{"formula": "Pt2Mo-type VNi2", "sg": "Immm", "case": "(001) surface, 7.5 Å film", "xc": "WC", "remark": "doubtful: it includes the strain energy of another functional's geometry", "surface energy γ [J/m²]": 3.05}
{"formula": "Hg₄S₂SeTe", "sg": "Cm, No. 8", "case": "(010) slab, 4.3 Å slab", "xc": "PBEsol", "surface energy γ [J/m²]": 0.13}